Relaxed structures from a DFT study of these cases:
- interstitial Cl in CuAl (C2/m)
- off-center Cl on Al's site in CuAl (C2/m)
- off-center Cl on Cu's site in CuAl (C2/m)
- Cl at a vacancy of Cu near Cu on Al's site in CuAl (C2/m)
- Cl at a vacancy of Al near Al on Cu's site in CuAl (C2/m)

They can include metastable forms and reference structures, such as a clean host or a free molecule. Learned potentials proposed many of the starting structures, and made any amorphous part.

A periodic cell (Al120ClCu120), relaxed in r2SCAN:
241
Lattice="-8.0556 -12.1939 -5.623 -8.0556 12.1939 -5.623 15.8991 0 -5.6252" pbc="T T T"
Cu -2.413 -0.011 -15.617
Al -0.135 -0.041 -14.282
Al -2.184 -2.022 -14.071
Al -2.035 1.978 -14.142
Al 3.81 4.059 -14.057
Al 1.813 -2.055 -13.845
Al -4.175 0.021 -13.846
Al 1.82 2.005 -13.84
Cu 5.691 -8.115 -12.562
Cu 4.047 -6.13 -12.614
Cu -1.99 -4.061 -12.582
Cu 5.73 -4.081 -12.6
Cu -0.293 -2.008 -12.625
Cu -6.283 -0.002 -12.603
Cu 5.707 -0.001 -12.601
Cu -0.257 2.012 -12.58
Cu 5.685 4.061 -12.591
Cu -0.284 6.095 -12.581
Cu 5.691 8.127 -12.593
Cu -7.93 -2.037 -12.533
Cu 4.066 -2.027 -12.546
Cu -1.917 -0.005 -12.527
Cu -7.971 2.002 -12.509
Cu 4.057 2.026 -12.524
Cu -1.888 4.055 -12.523
Cu 4.039 6.095 -12.528
Al 3.317 -8.122 -11.351
Al 0.256 -4.058 -11.399
Al 6.434 -10.191 -11.329
Al 0.45 -8.101 -11.254
Cu 1.851 -6.007 -11.288
Cu -4.148 -4.056 -11.255
Al 3.578 -4.149 -11.276
Cu 1.87 -2.066 -11.276
Cu -10.121 -2.041 -11.251
Al -5.593 -2.031 -11.28
Al 6.413 -2.027 -11.284
Al -11.581 -0.012 -11.274
Cu -4.132 -0.003 -11.256
Al 6.404 2.039 -11.281
Al 0.418 4.059 -11.258
Al 6.39 6.096 -11.279
Al 0.402 8.133 -11.262
Al 6.398 10.153 -11.277
Al -2.715 -6.091 -11.247
Al 6.386 -6.091 -11.248
Al -2.675 -2.034 -11.232
Al -8.682 -0.016 -11.209
Al 0.426 -0.016 -11.237
Al 3.304 -0.003 -11.226
Cu -10.141 2.014 -11.233
Al -5.606 2.011 -11.23
Al -2.668 2.032 -11.246
Cu 1.864 2.025 -11.24
Al 3.301 4.061 -11.222
Al -2.668 6.087 -11.237
Cu 1.855 6.098 -11.246
Al 3.299 8.131 -11.222
Cu -4.149 4.069 -11.133
Cu -0.422 -6.103 -10.06
Cu 5.794 -8.227 -9.983
Cu -6.329 -4.065 -9.969
Cu -0.327 -2.05 -9.965
Cu -12.308 -2.041 -9.966
Cu -6.328 -0.014 -9.958
Cu 5.659 0.032 -9.985
Cu -12.314 2.021 -9.96
Cu -0.344 2.031 -9.966
Cu 5.639 4.064 -9.98
Cu -0.341 6.096 -9.961
Cu 5.639 8.129 -9.97
Cu 4.014 -10.15 -9.911
Cu -2.003 -8.138 -9.898
Cu -2.02 -4.065 -9.912
Cu 5.743 -4.016 -9.902
Cu -7.973 -2.039 -9.897
Cu 4.004 -2.015 -9.906
Cu -13.953 -0.013 -9.9
Cu -1.996 0.008 -9.905
Cu -7.975 2.02 -9.893
Cu 4.004 2.034 -9.891
Cu -6.344 4.056 -9.899
Cu -1.982 4.056 -9.881
Cu -7.992 6.09 -9.861
Cu 3.994 6.097 -9.904
Cu -1.99 8.131 -9.916
Cu 3.995 10.16 -9.903
Cu 1.92 -3.95 -9.608
Cl 3.738 -6.73 -8.814
Al 1.829 -10.212 -8.691
Al -4.081 -8.14 -8.655
Al -10.042 -6.097 -8.668
Al -4.081 -4.07 -8.651
Al -10.056 -2.036 -8.657
Al -4.08 0.012 -8.655
Al 1.906 2.041 -8.654
Al 7.898 4.069 -8.665
Al 1.909 6.095 -8.652
Al -4.077 8.122 -8.66
Al 7.892 8.135 -8.677
Al 1.906 10.172 -8.653
Al 7.939 -8.16 -8.64
Al 1.601 -6.099 -8.609
Al 6.023 -6.06 -8.559
Al 7.965 -3.996 -8.637
Al 1.884 -1.762 -8.629
Al 7.918 0.043 -8.646
Al -10.067 2.026 -8.647
Al -4.067 4.059 -8.612
Al -10.08 6.095 -8.631
Al -12.064 -4.058 -8.451
Al 5.958 -1.957 -8.476
Al 5.872 6.09 -8.455
Al -0.138 -8.144 -8.414
Al -6.088 -6.098 -8.438
Al 11.87 -4.063 -8.431
Al -6.09 -2.036 -8.438
Al -12.074 -0.003 -8.438
Al -0.153 0.026 -8.403
Al -6.104 2.019 -8.414
Al 5.898 2.051 -8.44
Al -0.105 4.062 -8.43
Al -6.099 6.101 -8.422
Al -0.113 8.133 -8.441
Al -0.134 12.188 -8.421
Al -0.243 -4.046 -8.348
Al -2.136 -10.177 -8.221
Al -8.114 -8.127 -8.225
Al -2.118 -6.121 -8.219
Al 9.84 -6.099 -8.23
Al -8.093 -4.067 -8.224
Al -2.135 -2.011 -8.231
Al 9.871 -2.008 -8.218
Al -8.105 -0.013 -8.215
Al 3.909 0.035 -8.192
Al -2.122 2.043 -8.212
Al 9.878 2.069 -8.212
Al -8.13 4.061 -8.198
Al 3.868 4.062 -8.22
Al -2.124 6.099 -8.224
Al 9.848 6.097 -8.242
Al -8.115 8.133 -8.21
Al 3.844 8.134 -8.239
Al -2.129 10.15 -8.227
Al 3.931 -3.73 -8.103
Al 3.904 -8.818 -7.824
Cu -4.215 -10.173 -6.974
Cu -4.208 -6.098 -6.975
Cu 1.759 -4.067 -7.002
Cu 6.127 -4.08 -6.951
Cu -4.21 -2.029 -6.974
Cu 7.78 -2.017 -6.96
Cu 1.774 0.05 -6.955
Cu 13.758 -0.017 -6.985
Cu -4.21 2.03 -6.968
Cu 7.777 2.052 -6.975
Cu 1.776 4.069 -6.974
Cu -4.212 6.097 -6.969
Cu 7.755 6.082 -7.021
Cu 1.767 8.131 -6.978
Cu -4.211 10.153 -6.976
Cu 1.674 -8.187 -6.858
Cu -5.843 -8.133 -6.92
Cu -5.846 -4.063 -6.913
Cu 0.114 -2.015 -6.874
Cu 12.107 -2.034 -6.904
Cu -5.853 -0.002 -6.907
Cu 6.14 0.02 -6.894
Cu 0.134 2.041 -6.892
Cu 12.119 2.005 -6.931
Cu -5.868 4.063 -6.915
Cu 6.127 4.072 -6.9
Cu 0.124 6.099 -6.918
Cu -5.858 8.127 -6.913
Cu 0.072 -6.11 -6.79
Cu -8.004 -8.143 -5.668
Al 2.464 -2.031 -5.665
Al -3.516 0 -5.651
Al -3.514 4.065 -5.656
Al 2.46 6.1 -5.652
Al -3.513 8.125 -5.656
Al -6.577 -10.177 -5.604
Al -3.532 -8.138 -5.645
Al -6.596 -6.096 -5.607
Cu -2.096 -6.1 -5.589
Al 2.448 -6.105 -5.624
Cu -8.022 -4.058 -5.636
Al -3.526 -4.063 -5.644
Cu 3.913 -4.081 -5.627
Al -6.583 -2.028 -5.603
Cu -2.072 -2.029 -5.617
Al 5.367 -2.036 -5.645
Cu 9.91 -2.024 -5.619
Cu -8.043 0.006 -5.622
Al -0.626 0.01 -5.574
Cu 3.923 0.005 -5.612
Al 8.47 0.013 -5.636
Al 11.36 0.004 -5.593
Al -6.6 2.033 -5.595
Cu -2.063 2.035 -5.62
Al 2.479 2.044 -5.632
Al 5.365 2.038 -5.606
Cu 9.921 2.043 -5.629
Cu -8.055 4.069 -5.623
Al -0.613 4.068 -5.597
Cu 3.919 4.07 -5.63
Al -6.599 6.096 -5.595
Cu -2.061 6.098 -5.629
Cu -8.055 8.124 -5.627
Al -0.611 8.126 -5.601
Al -6.597 10.153 -5.604
Cu -8.04 12.174 -5.629
Al -0.666 -8.152 -5.55
Al -0.629 -4.055 -5.547
Cu -4.261 2.026 -4.354
Cu 7.693 2.045 -4.361
Cu -5.898 -8.136 -4.28
Cu -4.271 -6.099 -4.329
Cu -5.885 -4.057 -4.285
Cu 1.723 -4.064 -4.336
Cu -4.251 -2.027 -4.338
Cu 0.08 -2.027 -4.263
Cu 7.709 -2.028 -4.342
Cu -5.904 0.004 -4.274
Cu 1.727 0.001 -4.336
Cu 6.066 -0.005 -4.281
Cu 0.08 2.038 -4.266
Cu -5.905 4.064 -4.286
Cu 1.729 4.065 -4.339
Cu -4.249 6.098 -4.324
Cu 0.091 6.094 -4.281
Cu -5.904 8.129 -4.285
Al -2.009 -2.034 -3.023
Al 3.981 -0.003 -3.027
Al -2.006 2.022 -3.034
Al -3.987 4.037 -2.862
Al 1.969 -2.037 -2.819
Al -4.025 -0.006 -2.816
Al 1.955 2.029 -2.804
Al -0.05 -0.01 -2.593
Cu 2.2 -0.014 -1.293

A periodic cell (Al119ClCu120), relaxed in r2SCAN:
240
Lattice="-8.0556 -12.1939 -5.623 -8.0556 12.1939 -5.623 15.8991 0 -5.6252" pbc="T T T"
Cu -0.211 0.002 -16.862
Cu -2.404 0 -15.569
Al -0.154 0.001 -14.269
Al -2.17 -2.035 -14.051
Al -2.177 2.036 -14.06
Al -4.195 0.004 -13.851
Al 1.8 -2.032 -13.844
Al 1.796 2.036 -13.847
Cu 5.708 -8.124 -12.588
Cu -0.291 -6.073 -12.597
Cu 5.707 -4.056 -12.604
Cu -0.289 -2.028 -12.592
Cu -6.278 0.003 -12.588
Cu 5.683 0.013 -12.622
Cu -0.295 2.03 -12.597
Cu 5.702 4.059 -12.603
Cu -0.297 6.086 -12.597
Cu 5.729 8.114 -12.58
Cu 4.063 -6.077 -12.528
Cu -1.93 -4.057 -12.517
Cu -7.935 -2.032 -12.537
Cu 4.052 -2.027 -12.533
Cu -1.942 0.002 -12.533
Cu -7.924 2.03 -12.534
Cu 4.041 2.037 -12.537
Cu -1.942 4.057 -12.523
Cu 4.069 6.084 -12.529
Al 6.383 -10.163 -11.28
Al 0.411 -8.123 -11.29
Al 3.309 -8.133 -11.264
Al 6.396 -6.094 -11.262
Al 0.409 -4.058 -11.264
Cu -10.122 -2.028 -11.251
Al -5.582 -2.032 -11.274
Al 6.409 -2.02 -11.291
Al -11.571 0.002 -11.279
Al 0.396 0.001 -11.264
Al -5.584 2.031 -11.263
Al 6.39 2.038 -11.262
Al 0.395 4.06 -11.271
Cu 1.856 6.091 -11.251
Al 6.411 6.092 -11.266
Al 6.405 10.161 -11.268
Al -2.684 -6.088 -11.211
Cu 1.857 -6.095 -11.248
Cu -4.128 -4.063 -11.24
Al 3.304 -4.057 -11.223
Al -2.679 -2.028 -11.218
Cu 1.858 -2.027 -11.247
Al -8.668 0.002 -11.225
Cu -4.13 0.001 -11.244
Al 3.292 0.001 -11.233
Cu -10.119 2.031 -11.249
Al -2.681 2.028 -11.218
Cu 1.845 2.035 -11.25
Cu -4.137 4.056 -11.24
Al 3.299 4.066 -11.234
Al -2.695 6.082 -11.204
Al 0.396 8.094 -11.211
Al 3.326 8.125 -11.24
Cu 5.645 -8.13 -9.966
Cu -0.337 -6.094 -9.962
Cu -6.324 -4.07 -9.97
Cu 5.633 -4.056 -9.98
Cu -12.322 -2.027 -9.972
Cu -0.339 -2.033 -9.96
Cu -6.319 0.004 -9.955
Cu 5.618 0.002 -10
Cu -12.325 2.032 -9.977
Cu -0.347 2.029 -9.957
Cu -6.324 4.056 -9.96
Cu 5.632 4.075 -9.984
Cu -0.347 6.077 -9.95
Cu 5.651 8.131 -9.966
Cu 4.002 -10.168 -9.914
Cu -1.982 -8.129 -9.896
Cu 4.001 -6.102 -9.908
Cu -1.987 -4.058 -9.885
Cu -7.972 -2.032 -9.903
Cu 4.014 -2.029 -9.891
Cu -13.967 0.002 -9.896
Cu -1.99 -0.002 -9.887
Cu -7.971 2.033 -9.896
Cu 3.981 2.036 -9.915
Cu -1.997 4.054 -9.881
Cu 3.997 6.106 -9.9
Cu -1.982 8.133 -9.908
Cu 4.01 10.162 -9.885
Al 7.795 0.488 -8.92
Al 1.915 -10.165 -8.66
Al -4.075 -8.133 -8.654
Al 7.896 -8.128 -8.651
Al 1.92 -6.091 -8.65
Al -4.076 -4.072 -8.653
Al 7.825 -4.143 -8.688
Al -10.074 -2.03 -8.663
Al 1.914 -2.032 -8.657
Cl 9.751 -0.647 -8.74
Al -10.07 2.036 -8.657
Al 7.859 4.121 -8.68
Al 1.905 6.113 -8.653
Al -4.076 8.128 -8.654
Al 7.902 8.13 -8.651
Al -10.047 -6.069 -8.642
Al -4.073 0.01 -8.632
Al 1.913 2.025 -8.648
Al -4.089 4.048 -8.633
Al -10.041 6.06 -8.646
Al 1.93 10.15 -8.604
Al -6.059 -2.039 -8.466
Al 5.959 -2.014 -8.467
Al -0.099 -12.186 -8.436
Al -0.095 -8.131 -8.444
Al -6.102 -6.112 -8.434
Al 5.851 -6.109 -8.417
Al -12.082 -4.052 -8.434
Al -0.109 -4.063 -8.426
Al -12.087 0.005 -8.445
Al -0.103 -0.001 -8.432
Al -6.103 2.029 -8.405
Al 5.755 2.105 -8.368
Al -12.081 4.06 -8.441
Al -0.105 4.055 -8.431
Al -6.094 6.091 -8.431
Al 5.877 6.111 -8.431
Al -0.122 8.115 -8.406
Al -8.124 -0.01 -8.255
Al -2.117 -10.161 -8.222
Al -8.119 -8.144 -8.228
Al 3.86 -8.142 -8.225
Al -2.115 -6.105 -8.219
Al 9.872 -6.09 -8.216
Al -8.092 -4.034 -8.213
Al 3.871 -4.047 -8.218
Al -2.13 -2.022 -8.213
Al 3.878 -0.023 -8.218
Al -2.129 2.025 -8.204
Al 9.909 2.312 -8.151
Al -8.101 4.054 -8.212
Al 3.847 4.104 -8.227
Al -2.124 6.079 -8.213
Al 9.868 6.092 -8.209
Al -8.115 8.141 -8.228
Al 3.874 8.129 -8.209
Al -2.139 10.168 -8.211
Al 9.881 -2.732 -7.815
Cu -4.211 -10.166 -6.983
Cu 1.778 -8.136 -6.975
Cu -4.208 -6.114 -6.984
Cu 1.782 -4.069 -6.977
Cu 1.785 0.001 -6.976
Cu 6.192 -0.004 -6.969
Cu 7.764 2.062 -7.005
Cu 1.776 4.066 -6.969
Cu -4.209 6.1 -6.974
Cu 1.78 8.125 -6.965
Cu -4.221 10.162 -6.975
Cu -5.858 -8.137 -6.907
Cu 0.138 -6.105 -6.913
Cu -5.853 -4.089 -6.931
Cu 6.074 -4.103 -6.896
Cu 12.157 -2.065 -6.884
Cu -4.227 -1.999 -6.925
Cu 0.148 -2.032 -6.911
Cu -5.86 0.002 -6.902
Cu 13.742 -0.005 -6.926
Cu -4.226 2.005 -6.927
Cu 0.141 2.032 -6.904
Cu 12.109 2.042 -6.941
Cu -5.861 4.047 -6.882
Cu 6.118 4.089 -6.888
Cu 0.134 6.093 -6.903
Cu -5.857 8.13 -6.912
Cu 7.678 -2.128 -6.817
Al -3.512 -8.138 -5.655
Al -3.486 -4.093 -5.706
Al -6.598 -2.035 -5.695
Cu -2.037 -2.043 -5.656
Cu -8.071 0.016 -5.735
Al 8.446 -0.006 -5.65
Al 11.393 -0.006 -5.688
Al -3.501 4.076 -5.659
Al -3.512 8.139 -5.654
Al -6.609 -10.163 -5.601
Cu -8.055 -8.129 -5.623
Al -0.604 -8.136 -5.603
Al -6.601 -6.104 -5.593
Cu -2.051 -6.115 -5.629
Al 2.463 -6.103 -5.645
Cu -8.048 -4.067 -5.628
Al -0.595 -4.071 -5.601
Cu 3.91 -4.072 -5.612
Al 2.472 -2.032 -5.649
Al 5.357 -2.03 -5.613
Al -0.616 0.001 -5.605
Cu 3.937 0 -5.639
Cu -2.053 2.042 -5.637
Al 2.477 2.029 -5.646
Al 5.389 2.026 -5.587
Cu 9.912 2.018 -5.632
Cu -8.046 4.053 -5.628
Al -0.605 4.065 -5.598
Cu 3.926 4.062 -5.623
Al -6.606 6.106 -5.613
Cu -2.058 6.105 -5.62
Al 2.477 6.094 -5.646
Cu -8.045 8.133 -5.623
Al -0.61 8.131 -5.59
Al -6.601 10.165 -5.604
Cu 9.904 -2.028 -5.497
Al -3.52 0.009 -5.515
Al -6.562 1.965 -5.459
Cu -4.258 -6.113 -4.358
Cu -4.198 -2.146 -4.368
Cu -4.256 6.129 -4.351
Cu -5.912 -8.137 -4.274
Cu 0.089 -6.103 -4.278
Cu -5.9 -4.074 -4.281
Cu 1.726 -4.065 -4.336
Cu 0.064 -2.028 -4.263
Cu 7.715 -2.04 -4.266
Cu 1.723 0.001 -4.343
Cu 6.072 -0.007 -4.281
Cu 0.067 2.029 -4.264
Cu 7.723 2.035 -4.35
Cu -4.254 2.098 -4.319
Cu -5.903 4.115 -4.278
Cu 1.73 4.061 -4.342
Cu 0.086 6.097 -4.277
Cu -5.908 8.136 -4.274
Al -2.058 -1.93 -3.043
Cu -3.868 0.043 -2.955
Al 3.975 0.003 -3.04
Al -2.047 1.96 -3.043
Al -3.885 -4.11 -2.89
Al -3.953 4.119 -2.852
Al 1.959 -2.027 -2.819
Al 1.957 2.029 -2.815
Al -0.057 0 -2.579
Cu 2.198 0.002 -1.282

A periodic cell (Al120ClCu119), relaxed in r2SCAN:
240
Lattice="-8.0556 -12.1939 -5.623 -8.0556 12.1939 -5.623 15.8991 0 -5.6252" pbc="T T T"
Cu -2.361 -0.018 -15.568
Al -2.165 -2.042 -14.051
Al -8.169 -0.002 -14.051
Al -0.113 -0.023 -14.138
Al -2.154 2.035 -14.062
Al 1.799 2.05 -13.857
Al 1.809 -2.086 -13.825
Al -4.191 0 -13.83
Cu 5.681 -8.076 -12.624
Cu -0.293 -6.107 -12.59
Cu 5.699 -4.044 -12.603
Cu -0.29 -2.046 -12.581
Cu -6.285 -0.002 -12.589
Cu 5.7 -0.003 -12.594
Cu -0.288 2.041 -12.587
Cu 5.698 4.061 -12.598
Cu -0.287 6.11 -12.591
Cu 5.699 8.081 -12.62
Cu 4.03 -6.091 -12.536
Cu -1.943 -4.07 -12.529
Cu -7.928 -2.031 -12.527
Cu 4.052 -2.032 -12.53
Cu -1.954 -0.001 -12.505
Cu -7.938 2.027 -12.517
Cu 4.057 2.03 -12.526
Cu -1.944 4.069 -12.523
Cu 4.057 6.091 -12.528
Al 6.043 -10.099 -11.273
Al 0.41 -8.135 -11.265
Al 6.3 -6.037 -11.259
Al 0.404 -4.07 -11.267
Al -5.588 -2.033 -11.269
Al 6.401 -2.032 -11.267
Al -11.639 -0.006 -11.272
Al 0.405 0.001 -11.251
Al -5.588 2.029 -11.268
Cu 1.858 2.035 -11.253
Al 6.396 2.032 -11.273
Al 0.406 4.068 -11.273
Al 6.4 6.09 -11.264
Al 0.413 8.133 -11.273
Al 6.235 10.048 -11.266
Al 3.312 -8.128 -11.221
Cu 7.79 -7.891 -11.245
Al -2.684 -6.102 -11.213
Cu 1.851 -6.096 -11.242
Cu -4.134 -4.067 -11.246
Al 3.31 -4.065 -11.219
Cu 7.844 -4.078 -11.246
Cu -10.13 -2.027 -11.247
Al -2.688 -2.037 -11.21
Cu 1.857 -2.036 -11.234
Al -8.689 -0.002 -11.216
Cu -4.139 -0.002 -11.236
Al 3.306 0.002 -11.226
Cu -10.141 2.025 -11.244
Al -2.686 2.035 -11.214
Cu -4.136 4.065 -11.241
Al 3.308 4.062 -11.229
Al -2.684 6.099 -11.212
Cu 1.86 6.1 -11.237
Al 3.32 8.129 -11.22
Cu -0.34 -6.103 -9.961
Cu -6.327 -4.062 -9.966
Cu -0.339 -2.036 -9.958
Cu -6.333 0 -9.962
Cu 5.651 0.002 -9.966
Cu -12.328 2.023 -9.956
Cu -0.339 2.036 -9.951
Cu -6.333 4.056 -9.966
Cu 5.648 4.057 -9.966
Cu -0.335 6.098 -9.966
Cu -1.988 -8.134 -9.895
Cu 5.634 -8.087 -9.919
Cu 3.987 -6.091 -9.882
Cu -1.982 -4.065 -9.903
Cu 5.641 -4.036 -9.944
Cu -12.278 -2.063 -9.922
Cu -7.976 -2.032 -9.901
Cu 4.001 -2.025 -9.897
Cu -13.963 -0.09 -9.875
Cu -1.988 0.001 -9.894
Cu -7.981 2.028 -9.896
Cu 4.003 2.031 -9.894
Cu -1.986 4.065 -9.898
Cu 4 6.088 -9.894
Cu -1.976 8.129 -9.906
Cu 5.644 8.079 -9.927
Cu 3.997 10.165 -9.88
Cu 3.96 -10.163 -9.844
Al -10.079 -6.072 -8.67
Al -4.069 -4.052 -8.656
Al 7.898 -4.057 -8.651
Al 1.913 -2.032 -8.65
Al 7.897 -0.004 -8.655
Al -10.071 2.026 -8.655
Al 1.916 2.033 -8.657
Al -4.075 4.056 -8.652
Al 7.894 4.063 -8.652
Al -10.06 6.081 -8.656
Al -4.064 8.111 -8.666
Al 1.884 -10.165 -8.633
Al -4.071 -8.137 -8.64
Al 7.913 -8.068 -8.615
Al 1.902 -6.098 -8.646
Al -10.053 -2.029 -8.642
Al -4.077 0 -8.648
Al 1.913 6.095 -8.648
Al 7.896 8.105 -8.641
Al 1.908 10.165 -8.646
Al -6.075 -6.08 -8.454
Al -6.092 6.076 -8.451
Al -0.117 -8.134 -8.427
Al 5.871 -6.076 -8.416
Al -12.076 -4.082 -8.432
Al -0.106 -4.07 -8.437
Al -6.096 -2.028 -8.438
Al 5.878 -2.021 -8.427
Al -12.079 0.006 -8.435
Al -0.105 -0.003 -8.437
Al -6.094 2.028 -8.436
Al 5.882 2.03 -8.434
Al -12.075 4.057 -8.444
Al -0.105 4.071 -8.437
Al 5.873 6.075 -8.419
Al -0.102 8.13 -8.439
Al 9.824 2.026 -8.25
Al -2.132 -10.166 -8.21
Al -8.116 -8.061 -8.25
Al 3.85 -8.125 -8.199
Al -2.117 -6.093 -8.223
Al 9.869 -6.069 -8.207
Al -8.109 -4.062 -8.221
Al 3.857 -4.059 -8.215
Al -2.123 -2.034 -8.223
Al 9.85 -2.029 -8.228
Al -8.113 0.002 -8.219
Al 3.868 0.004 -8.224
Al -2.124 2.032 -8.218
Al -8.114 4.055 -8.223
Al 3.867 4.057 -8.218
Al -2.118 6.097 -8.227
Al 9.85 6.083 -8.218
Al -8.109 8.107 -8.233
Al 3.857 8.127 -8.21
Al -2.111 10.153 -8.227
Cu -4.231 -10.171 -6.967
Cu 1.764 -8.134 -6.964
Cu -4.195 -6.072 -6.986
Cu 1.771 -4.07 -6.973
Cu -4.213 -2.029 -6.977
Cu 7.767 -2.028 -6.972
Cu 1.778 0.003 -6.986
Cu 13.79 -0.027 -6.984
Cu -4.212 2.028 -6.968
Cu 7.762 2.03 -6.969
Cu 12.03 2.032 -6.999
Cu 1.777 4.064 -6.981
Cu -4.209 6.084 -6.987
Cu 1.772 8.132 -6.972
Cu -4.191 10.13 -6.999
Cu -5.849 -8.079 -6.945
Cu 0.125 -6.104 -6.906
Cu -5.859 -4.051 -6.918
Cu 6.118 -4.058 -6.905
Cu 0.13 -2.037 -6.917
Cu 12.086 -2.034 -6.936
Cu -5.861 -0.001 -6.91
Cu 6.121 0.001 -6.904
Cu 0.129 2.035 -6.928
Cu -5.858 4.056 -6.913
Cu 6.12 4.058 -6.898
Cu 0.129 6.099 -6.91
Cu -5.856 8.082 -6.942
Al -3.579 -8.139 -5.652
Al 2.47 -6.1 -5.653
Al -3.514 -4.062 -5.653
Al 2.476 -2.038 -5.674
Al -3.514 0 -5.655
Al -3.515 4.062 -5.655
Al 2.469 6.098 -5.663
Al -3.52 8.122 -5.655
Cl -7.562 -10.119 -5.606
Al -0.637 -8.137 -5.595
Al -6.536 -6.07 -5.606
Cu -2.072 -6.111 -5.628
Al -0.619 -4.074 -5.607
Cu 3.924 -4.065 -5.627
Al -6.609 -2.032 -5.602
Cu -2.066 -2.037 -5.638
Al 5.376 -2.03 -5.594
Cu 9.918 -2.032 -5.624
Cu -8.054 0.001 -5.626
Al -0.61 -0.001 -5.623
Cu 3.926 0.002 -5.628
Al 8.465 0 -5.645
Al 11.377 -0.001 -5.602
Al -6.601 2.03 -5.601
Cu -2.06 2.035 -5.622
Al 2.463 2.035 -5.643
Al 5.373 2.03 -5.597
Cu 9.915 2.03 -5.625
Cu -8.056 4.065 -5.628
Al -0.609 4.069 -5.603
Cu 3.92 4.061 -5.619
Al -6.612 6.089 -5.612
Cu -2.068 6.1 -5.639
Al -0.618 8.133 -5.603
Cu -8.053 8.157 -5.624
Al -6.438 10.066 -5.607
Al -8.055 12.055 -5.624
Cu 1.748 -0.01 -4.372
Cu -4.272 6.091 -4.363
Cu -5.892 -8.07 -4.263
Cu -4.237 -6.076 -4.327
Cu 0.08 -6.106 -4.283
Cu -5.909 -4.053 -4.27
Cu 1.73 -4.072 -4.347
Cu -4.26 -2.032 -4.348
Cu 0.084 -2.046 -4.295
Cu 7.723 -2.031 -4.343
Cu -5.911 -0.003 -4.28
Cu 6.071 -0.002 -4.275
Cu -4.247 2.03 -4.322
Cu 0.089 2.039 -4.283
Cu 7.711 2.029 -4.336
Cu -5.917 4.061 -4.282
Cu 1.732 4.071 -4.342
Cu 0.08 6.108 -4.282
Cu -5.91 8.083 -4.254
Al -2.008 -2.069 -3.04
Al 3.987 0 -3.024
Al -1.987 2.059 -3.015
Al -4.029 -4.064 -2.815
Al 1.973 -2.057 -2.836
Al -4.019 -0.015 -2.828
Al 1.95 2.025 -2.795
Al -4.041 4.087 -2.83
Al -0.071 -0.03 -2.732
Cu 2.189 -0.073 -1.332
